{"compound": "CH3CCH(ads) → CH2CCH(ads) + H(ads) on Si-terminated IrSi(011) (axes b < a < c)", "method": "RPBE//rev-vdW-DF2", "ETS − EIS, with the adsorbed reactant as initial state [eV]": 1.12, "transition-state energy relative to the gas-phase reactant [eV]": -0.18}